Calculated properties

* Ni2Al3 (space group P-3m1), hafnium diffusing by the vacancy mechanism, substitutional on the Al site, paired with an Al vacancy, chemical potentials limited by the elemental phases or spontaneous vacancy formation, competing compounds neglected: RPBE on r2SCAN geometries (remark: the same calculation in r2SCAN missed its lab check; an upper bound; diffusion in real samples may be far faster) activation energy of diffusion with equilibrium vacancies (Ni-rich) 2.28 eV, activation energy of diffusion with equilibrium vacancies (Al-rich) 3.27 eV
* rhodium silicide (space group Pnma), cadmium diffusing by the vacancy mechanism, Si-site species + V_Si pair, cell setting b < a < c, chemical-potential range cut off by elemental precipitation or spontaneous vacancies, stability against other compounds not imposed: PBEsol on r2SCAN geometries (remark: the same calculation in r2SCAN missed its lab check; diffusion in real samples may be far faster) activation energy of diffusion with equilibrium vacancies (Rh-rich) 2.24 eV, activation energy of diffusion with equilibrium vacancies (Si-rich) 4.01 eV